Task: estimate the DFT (PBEsol) result for CaWO4 (I41/a).
Answer: C<sub>33</sub> 128.8 GPa, C<sub>44</sub> 28.09 GPa, ν<sub>VRH</sub> 0.344, longitudinal acoustic velocity (polycrystalline average) 4.384 km/s, S-wave velocity of the polycrystalline material 2.138 km/s and θ<sub>D</sub>^el 305.4 K
Measurements on it find a C33 of 125 GPa (scheelite, single crystal, 298 K), a C44 of 33.7 GPa (scheelite, single crystal, 298 K), a Poisson's ratio of 0.29, a longitudinal speed of sound of 4.697 km/s (tetragonal, 293 K, Hill average of single-crystal elastic constants), a transverse speed of sound of 2.465 km/s (tetragonal, 295 K, Hill average of measured adiabatic single-crystal elastic constants) and a Debye temperature of 246.5 K (from elastic constants extrapolated to 0 K, counting 2 ions (Ca, WO4) per formula unit).